B2GP-PLYP-D3(BJ)//ωB97X-D3(BJ) gives the gas-phase dissociative ionization e⁻ + NiCl2(NCMe) → NiCl2 + MeCN⁺ + 2 e⁻ (NCMe: acetonitrile) (remark: not checked against measurements) a thermodynamic threshold energy at 0 K of 13.06 eV.
ωB97M-V//ωB97X-D3(BJ) predicts that the dissociative (e,2e) reaction of gas-phase YOF leading to neutral YF and the O⁺ ion (remark: not checked against measurements) has a thermodynamic threshold energy at 0 K of 19.84 eV.
r²SCAN-D4//ωB97X-D3(BJ) predicts that the gas-phase dissociative ionization e⁻ + SiMe3(OCH2CF3) → SiMe3⁺ + OCH2CF3 + 2 e⁻ (remark: not checked against measurements) has a thermodynamic threshold energy at 0 K of 11.12 eV.
ωB97M-V//ωB97X-D3(BJ) predicts that the gas-phase dissociative electron attachment e⁻ + InHMeCl → InMeCl⁻ + H (remark: not checked against measurements) has a thermodynamic threshold energy at 0 K of 0.82 eV.
ωB97M-V//ωB97X-D3(BJ) gives the gas-phase dissociative ionization e⁻ + Ge(allyl)Me3 → Ge(allyl)Me2⁺ + CH3 + 2 e⁻ (remark: not checked against measurements) a thermodynamic threshold energy at 0 K of 9.43 eV.
PBE0-D3(BJ)//ωB97X-D3(BJ) gives the gas-phase dissociative ionization e⁻ + Hdmap → CH2NMe2 + CH3CHOH⁺ + 2 e⁻ (parent molecule: 1-dimethylamino-2-propanol) a thermodynamic threshold energy at 0 K of 9.93 eV.
r²SCAN-D4//ωB97X-D3(BJ) gives the gas-phase ion-pair formation e⁻ + Zr(SH)2 → Zr(SH)⁺ + SH⁻ + e⁻ (remark: not checked against measurements; a ground state's spin is unsure) a thermodynamic threshold energy at 0 K of 8.28 eV.
CCSD(T)//ωB97X-D3(BJ) gives the gas-phase dissociative electron attachment e⁻ + PH(NHMe)2 → P(NHMe)2⁻ + H (remark: not checked against measurements) a thermodynamic threshold energy at 0 K of 2.73 eV.
B2GP-PLYP-D3(BJ)//ωB97X-D3(BJ) predicts that the gas-phase dissociative ionization e⁻ + GeMe(OH)2 → Ge(OH)2⁺ + CH3 + 2 e⁻ (remark: not checked against measurements) has a thermodynamic threshold energy at 0 K of 10.64 eV.
ωB97M-V//ωB97X-D3(BJ) gives the dipolar dissociation (DD) channel e⁻ + SiOBr → Br⁻ + [SiO]⁺ + e⁻ (gas phase) (remark: not checked against measurements) a thermodynamic threshold energy at 0 K of 9.31 eV.
ωB97M-V//ωB97X-D3(BJ) predicts that e + Mo(O2CH)3 → O2CH + Mo(O2CH)2+ + 2e (dissociative ionization, gas phase) (remark: not checked against measurements) has a thermodynamic threshold energy at 0 K of 12.16 eV.
CCSD(T)//ωB97X-D3(BJ) predicts that Br⁻ production by DEA to gas-phase AsH2Br with AsH2 as the neutral fragment (remark: not checked against measurements) has a thermodynamic threshold energy at 0 K of -0.73 eV.